Computed values

Within r²SCAN, a Be(Ga) center in monoclinic gallium oxide (Ga sublattice position coordinated by 4 O atoms, mean separation 1.84 Å, total spin magnetization 1 μB (charge state 0), 0 μB (charge state -1)) (remark: this method missed its lab check) is found to have an acceptor ionization energy (0/−) of 0.40 eV and a (0/−) charge transition level below the CBM of 2.62 eV.